DFT results

crystal & space group & method & remark & highest phonon wavenumber at q = 0 (without LO–TO splitting) [cm^-1] \\
\hline
Ir$_3$Pd & Pmmn, orthorhombic & PET-OMat-S (machine-learned potential) & without LO-TO splitting & 208 \\